PET-OMAD-S (machine-learned potential) predicts that InGa2Sb2As [I-4m2] has an elastic stiffness c44 of 29.16 GPa. PET-OMAD-S (machine-learned potential) gives Ga8P5N2Sb [R3m] an elastic stiffness c44 of 34.58 GPa, a Poisson's ratio ν_H in the Hill approximation of 0.309, a theoretical Vickers hardness (H_v, empirical model) of 5.579 GPa, a longitudinal wave speed c_L in a polycrystal of 5.282 km/s, a polycrystalline shear wave velocity of 2.776 km/s and an elastic Debye temperature θ_D of 348.4 K. MACE-MPA-0 (machine-learned potential) gives Mg4ZnO5 [I4/m] an elastic stiffness c44 of 123.6 GPa. PET-OMat-S (machine-learned potential) predicts that ZrNbO4 [P-4m2] has an elastic stiffness c44 of 30.96 GPa. PET-OMat-S (machine-learned potential) gives Hf7V [P-6m2] an elastic stiffness c44 of 46.77 GPa, a Poisson's ratio ν_H in the Hill approximation of 0.305, a longitudinal wave speed c_L in a polycrystal of 3.673 km/s, a polycrystalline shear wave velocity of 1.945 km/s and an elastic Debye temperature θ_D of 232.8 K. r2SCAN gives Mg [Fm-3m] an elastic stiffness c44 of 29.50 GPa, a Poisson's ratio ν_H in the Hill approximation of 0.320, a longitudinal wave speed c_L in a polycrystal of 5.837 km/s, a polycrystalline shear wave velocity of 3.002 km/s and an elastic Debye temperature θ_D of 354.2 K. Measurements on Mg (P63/mmc) find a longitudinal speed of sound of 5823 m/s (293 K). Measurements on Mg (hcp, P63/mmc) find a Poisson's ratio of 0.29 (polycrystal), a transverse speed of sound of 3153 m/s, or 3.153 km/s (polycrystal) and a Debye temperature of 330 K (298 K, calorimetric). PET-MAD-S 1.6 (machine-learned potential) predicts that In3Ga2AlSb6 [P3m1] has an elastic stiffness c44 of 20.91 GPa. LDA gives SbAlNP [R3m] an elastic stiffness c44 of 48.96 GPa.